DFT results

formula	symmetry	system	theory	remark	result
Hf2Ta3VC6	P3m1	Sc at the Hf position (site 2 of 2), on 1 of 8 sublattice sites	PET-MAD-S 1.6 (machine-learned potential)	-	substitution energy 0.4 eV
Ta2WN3(11-20)	P-6m2	8.7 Å thick film	r²SCAN+SOC	-	density of states within about 0.2 eV of the Fermi level 0.364 states/eV per atom
TaTi2SiC4	P3m1	B substituting for C (next to 3 Si and 1 Ta), 1 in 16	r²SCAN+rVV10	-	density of states within about 0.4 eV of the Fermi level 0.227 states/eV per atom
In2ZrSe3	P21/m	sheet, 2L	LDA	doubtful: the gap is so narrow that the bands may be crossed or inverted	calculated smallest direct gap 0.188 eV
Ta2Mo5(0001)	R-3m	12.8 Å thick film	r²SCAN	-	work function 3.9 eV
RuFeAl2(110)	Fm-3m	4.1 Å thick film	r²SCAN	-	magnetic moment 0.9 μB/atom
Ti3WAl2C2	P3m1	(11-20) surface, 6.0 Å film	PBEsol	-	density of states within about 0.2 eV of the Fermi level 0.629 states/eV per atom
TaRh2Ni	P4/mmm	neutral vacant Ni site, 32 atoms per supercell, pure elements as reference	optPBE-vdW	doubtful: it includes the strain energy of another functional's geometry	formation energy 2.0 eV
La3Ru	Pnma	Zr at the La position (site 1 of 2), 8.33% Zr doping	HSE06	-	density of states within about 0.4 eV of the Fermi level 0.923 states/eV per atom
MgYNi2Ga2	P-3m1	(11-20) surface, 6.2 Å film	r²SCAN	-	density of states within about 0.2 eV of the Fermi level 0.591 states/eV per atom
Ba3Ca	P4/mmm	neutral vacant Ba site (next to 12 Ba and 2 Ca), in the calcium-rich limit, using a cell of 32 atoms	SG4	doubtful: it includes the strain energy of another functional's geometry	formation energy 1.1 eV
Hf2Si	I4/mcm	Lu at the Hf position, on 1 of 16 sublattice sites	HSE06	-	density of states within about 0.4 eV of the Fermi level 0.353 states/eV per atom
K2InTiCl6	R-3	-	MACE-MPA-0 (machine-learned potential)	-	elastic constant C44 6.19 GPa; highest zone-centre vibration of the computed cell 245.2 cm⁻¹; Poisson's ratio (Hill average) 0.358; longitudinal speed of sound in a polycrystal 3.234 km/s; transverse speed of sound in a polycrystal 1.519 km/s; elastic Debye temperature 162.6 K
In2AlNAs2(100)	I-4m2	4.0 Å thick film	HSE06	-	calculated smallest direct gap 1.227 eV
Mn4FeNi3Ge4	Imm2	-	PBEsol	-	density 8.626 g/cm³; mean distance to the nearest neighbour 2.390 Å; lattice constant a 4.018 Å; lattice constant b 10.21 Å; lattice constant c 6.964 Å; mean distance from Fe to its 11 nearest neighbours 2.526 Å
ZrAgZnSn	Pmmm	Ge at the Sn position, on 1 of 8 sublattice sites	HSE06	-	substitution energy -0.1 eV